First-principles data

Task: estimate the r2SCAN result for a Mg_In center in bixbyite In2O3 (Ia-3) (In site surrounded by 6 O atoms averaging 2.19 Å away, m_tot(q = +1) = 2 μB, m_tot(q = 0) = 1 μB) (remark: the same atoms are lower as another defect; one charge would lose its carrier to a band; from an extrapolated curve; such values missed their lab check).
Answer: Franck–Condon shift dFC in charge state +1, from the geometry of charge state 0 0.26 eV and HR factor, q = +1, starting at the q = 0 geometry 4.7

Task: estimate the HSE06 on r2SCAN+rVV10 geometries result for a 8-cation-layer (0001) free-standing slab of La2O3 in the hexagonal P-3m1 phase (Miller indices referred to a 3.9 × 3.9 × 6.1 Å cell, clean surface) (remark: not checked against measurements; the k-mesh can miss a band edge).
Answer: ionisation energy I (mean of top and bottom faces) 6.32 eV, electron affinity referenced to the mean vacuum level of the two surfaces 1.02 eV and computed energy band gap (counting any surface states) 5.30 eV

Task: estimate the PBEsol on r2SCAN geometries result for Ti on Al's site in NbAl3 (I4/mmm) (the lowest of the inequivalent sites) (remark: not checked against measurements).
Answer: defect formation energy of dissolved Ti, chemical potentials fixed by bulk Ti and bulk Al 0.52 eV

Task: estimate the r2SCAN+rVV10 result for Si(111) slab with I surface coverage of 10.4 atoms per square nanometre, built from the bare (2×2) surface with adatoms and rest atoms (1.53 nm² slab cell) (remark: a rebuilt layer, which a real surface needn't reach; this method missed its lab check on level shifts).
Answer: modification-induced vacuum level shift, measured against the potential deep inside the slab 0.52 eV

Task: estimate the r2SCAN result for Pd solute at the CSL-matched Mo(110)‖Ru(0001) interface (Mo-site substitution (most open site), one solute atom every 1.05 nm², 15:16 lattice match of surface cells, rotated 24.7°, Ru under 3% and 0.9% strain) (remark: not checked against measurements; an idealized interface, with no sites tried inside the Ru).
Answer: solute segregation energy, referenced to a substitutional site in bulk Mo (negative values favour segregation) -0.62 eV

Task: estimate the rev-vdW-DF2 result for Se2Cl2 in the solid state (crystalline molecular solid, P21/c symmetry, primitive-cell Z = 4) (remark: this method missed its lab check on differences between like compounds; the crystal's bond lengths may be wrong, to judge by measurements).
Answer: ZPE correction to the sublimation energy -1.7 kJ mol⁻¹

Task: estimate the harmonic transition-state theory on optB88-vdW//rev-vdW-DF2 result for *MoO2I2 → *MoOI2 + *O on Mo(321) predosed with iodine to 5.4 atoms nm⁻² (slab cell with a surface area of 1.11 nm²) (remark: the same calculation in rev-vdW-DF2 missed its lab check on clean surfaces' barriers; the barrier may be far too high, as the path may not begin at the reactant's lowest pose; may be too fast, as any rise to the separated fragments isn't counted).
Answer: log10 of the reactive sticking coefficient at 300 °C, neglecting site blocking by the layer 0.0

Q: What does DD-PBE0 on HSE06 geometries give for a Ti_Hf center in HfO2 (Pca21) (charge -1, spin 1/2, about C1 symmetry, nucleus: O with 2 Hf at 2.02 to 2.10 Å and 1 Ti at 2.10 Å, 2.1 Å from the atom with the most spin) (remark: the electron may be partly the host's own)?
A: The isotropic hyperfine parameter a for ¹⁷O is 2.92 MHz, the anisotropic ¹⁷O hyperfine coupling constant b (A∥ = a + 2b) is -1.42 MHz, the CQ(¹⁷O) is 1.51 MHz and the net spin within the atom's Voronoi cell is 0.008 electrons.

Q: What does r2SCAN give for an In atom (bonded to 4 O; to 5 O without the defect; 3.83 Å from the defect) at an O vacancy holding one H (charge +1; as H on metal; the missing O was bonded to 3 Ga; nearest metals Ga at 1.9 Å, Ga at 2.1 Å, Ga at 2.4 Å, Ga at 3.4 Å and Ga at 3.6 Å) in a-In-Ga-O (cation ratio In:Ga = 1:5) (remark: not checked against measurements; a learned potential made the glass; includes a lasting rearrangement of the glass; without the cell's charged background, about 0.2 eV higher per unit of positive charge; with the core hole its sign may differ)?
A: The In 1s binding energy shift in the initial-state approximation, relative to the In mean in the pristine film is 0.68 eV and the In 1s binding energy shift in the initial-state approximation, relative to the same atom without the defect is 0.44 eV.

Task: estimate the TASK on r2SCAN+rVV10 geometries result for the short-circuited CoSi2/o-Hf0.5Zr0.5O2/CoSi2 heterostructure (polar Pca2_1 phase, Si-terminated electrodes, all layers (001)-oriented) (8 cation planes thick, ordered alloy, fluorite-type CoSi2 strained to fit the film, abrupt single-domain model, polarization counted from cubic fluorite, with 1/2 O added for each outermost cation at its top interface, polarized toward the top interface) (remark: not checked against measurements; the electrode is strained by up to 5.1%).
Answer: top-interface n-type SBH change from its stoichiometric value -0.55 eV

Task: estimate the HSE06+D3(BJ) result for a Mo vacancy (V_Mo) close to the interface between amorphous HfO2 and the underlying monolayer MoS2 (3.1 Å from interface 2 on the monolayer MoS2 side, 6-fold S-coordinated site) (remark: one site in one model; a broken-symmetry spin state).
Answer: net spin moment, q = +2 0.00 μ_B, closest S–S distance across the vacancy at charge +2 2.03 angstrom and maximum Hirshfeld spin moment on a single atom (Mo), charge state +2 -0.30 μ_B

Q: What does rev-vdW-DF2//r2SCAN+rVV10 give for the removal of one surface atom as AuF4(g) on F-adsorbed Au(100) (θ = 17.8 F/nm², initially adsorbate-free surface) (1.34 nm² slab cell) (remark: not checked against measurements; a rebuilt layer, which a real surface needn't reach; an upper bound)?
A: The E_rem, lowest value among the sites found, any ligands sourced from the surface is 1.65 eV.

Task: estimate the r2SCAN result for gallium interstitial in amorphous HfO2 (charge state 0, averaged over the lowest-energy site in each cell) (remark: a learned potential made the glass; charge or spin leaves the guest in some cells).
Answer: Ga Bader charge 0.52 e and N↑ − N↓ 1 μ_B

Task: estimate the r2SCAN result for a Ga atom (bonded to 4 O; 3.90 Å from the defect) at interstitial H (charge -1; as a hydroxyl; nearest metals Zn at 2.4 Å, Zn at 2.6 Å, Zn at 2.7 Å, Zn at 2.7 Å and Zn at 2.7 Å) in amorphous Ga-Zn oxide (Ga:Zn = 1:5) (remark: not checked against measurements; a learned potential made the glass; metals trap two of the electrons, and in HSE06 such forms are almost never as stable as charge +1; includes a lasting rearrangement of the glass; without the cell's charged background, about 0.2 eV higher per unit of positive charge; with the core hole its sign may differ).
Answer: Ga 1s binding energy shift in the initial-state approximation, relative to the Ga mean in the pristine film -0.08 eV and Ga 1s binding energy shift in the initial-state approximation, relative to the same atom without the defect -0.17 eV

Q: What does optB88-vdW//rev-vdW-DF2 give for adsorbed CH3OH splitting into adsorbed CH3 and OH on Rh(111) predosed with 1.9 (EtCp) per nm² (slab cell with a surface area of 1.57 nm²) (remark: the same calculation in rev-vdW-DF2 missed its lab check on clean surfaces' barriers; it binds differently on the clean surface; the clean surface's cell may differ in width)?
A: The ETS(covered) − ETS(clean), both relative to the gas phase is 0.28 eV.

Task: estimate the r2SCAN result for a Ga vacancy near the interface of pseudomorphic Al0.25Ga0.75N on GaN(0001) (4.2 Å into the Al0.25Ga0.75N from interface 1, the Ga face, (0001), of GaN against Al0.25Ga0.75N) (remark: one site in one model; shallow levels aren't counted; the defect moves or rebonds away from this site).
Answer: equilibrium trap charge state with the Fermi level at Ev of GaN 3 e and q (EF at GaN CBM) -3 e

Q: What does r2SCAN give for a Ga atom (bonded to 4 O; 3.20 Å from the defect) at interstitial H (charge +1; as a hydroxyl; nearest metals Ga at 2.3 Å, In at 2.5 Å, Ga at 2.8 Å, In at 2.9 Å and Zn at 3.0 Å) in amorphous oxide with a metal composition of In:Ga:Zn = 5:1:3 (remark: such values missed their lab check; a learned potential made the glass; includes a lasting rearrangement of the glass)?
A: The ⁷¹Ga quadrupolar coupling constant C_Q is 20.7 MHz and the EFG asymmetry parameter η is 0.36.

Q: What does LDA on r2SCAN+rVV10 geometries give for the Al(111)/Al0.67Sc0.33N(0001)/W(110) capacitor, listed top to bottom, with wurtzite Al0.67Sc0.33N, short-circuited (8 cation planes thick, ordered alloy with zigzag chains of the rarer cation, bcc W and fcc Al strained to fit the film, abrupt single-domain model, at the bottom electrode) (remark: the same calculation in r2SCAN+rVV10 missed its lab check; an electrode reconstructed; includes any change in the interface's bonding)?
A: The ΔΦB for electrons (P away from electrode − P toward electrode) is -0.52 eV.

Q: What does r2SCAN give for an O atom (bonded to 2 In, 1 Ga and 1 Zn; 2.61 Å from the defect) at an O vacancy with one H 3.5 Å away (charge -1; as H on metal; the missing O was bonded to 3 In and 1 Ga; the metals nearest to the vacant site are In at 1.6 Å, In at 1.8 Å, In at 2.2 Å, Zn at 3.5 Å and Ga at 3.6 Å) in InGaZnO4 in the amorphous phase (remark: such values missed their lab check; a learned potential made the glass; metals trap two of the electrons, and in HSE06 such forms are almost never as stable as charge +1)?
A: The ¹⁷O quadrupole coupling constant (C_Q) is -0.99 MHz and the EFG asymmetry parameter η is 0.67.

Q: What does HSE06 on r2SCAN geometries give for an O atom (bonded to 1 In and 3 Zn; 3.29 Å from the defect) at interstitial H (charge -1; as a hydroxyl; nearest metals Zn at 2.4 Å, Zn at 2.5 Å, Zn at 2.7 Å, Zn at 2.8 Å and Zn at 2.8 Å) in a-In-Zn-O (cation ratio In:Zn = 1:5) (remark: such values missed their lab check; a learned potential made the glass; it may ionize in a larger cell; metals trap two of the electrons, and in HSE06 such forms are almost never as stable as charge +1)?
A: The ¹⁷O quadrupole coupling constant (C_Q) is -2.12 MHz.

Task: estimate the harmonic transition-state theory on rev-vdW-DF2 result for *Ni(PF3)3 → *Ni(PF3)2 + *PF3 on the Al-terminated (100) facet of NiAl (remark: this method missed its lab check on barriers; only an estimate, as no saddle converged).
Answer: log10 of the rate constant of the forward reaction in s⁻¹ at 200 °C 7.0, log10 of the rate constant of the forward reaction in s⁻¹ at 300 °C 8.2, log10 of the rate constant of the forward reaction in s⁻¹ at 400 °C 9.1 and log10 of the site-normalized backward rate constant in s⁻¹ at unit coverages, 300 °C -12.9

Q: What does PBEsol give for the open step along [11-2] on the (111) surface of Co (Fm-3m) (unreconstructed, one layer high, from the vicinal (354) surface with terraces 9.8 Å wide, for the Co atom with 10 neighbours within 2.94 Å)?
A: The displacement Δz from the ideal bulk site along the outward normal of the vicinal surface is 0.03 angstrom, the average relative bond-length change Δd/d_bulk is -0.2 %, the centre of the occupied d band (εd − EF) is -2.12 eV and the local magnetic moment is 1.67 μ_B.

Task: estimate the r2SCAN result for an O atom (bonded to 3 In and 1 Ga; 3.61 Å from the defect) at interstitial H (charge +1; as a hydroxyl; nearest metals In at 2.5 Å, In at 2.6 Å, In at 2.8 Å, Ga at 2.8 Å and In at 3.1 Å) in a-In-Ga-O (cation ratio In:Ga = 2:1) (remark: not checked against measurements; a learned potential made the glass; without the cell's charged background, about 0.2 eV higher per unit of positive charge; with the core hole its sign may differ).
Answer: O 1s binding energy shift in the initial-state approximation, relative to the O mean in the pristine film 0.13 eV and O 1s binding energy shift in the initial-state approximation, relative to the same atom without the defect 0.24 eV

Q: What does DD-PBE0 on HSE06 geometries give for Ga on Zr's site next to Ta on Zr's site in monoclinic ZrO2 (P21/c) (charge +1, spin 1/2, about C1 symmetry, nucleus: Zr with 7 O at 2.04 to 2.27 Å, 2.27 Å from the atom with the most spin) (remark: a lower, rearranged state exists; the isotropic part lacks core polarization)?
A: The anisotropic component (A∥ − A_iso)/2 of the ⁹¹Zr hyperfine tensor is 0.59 MHz.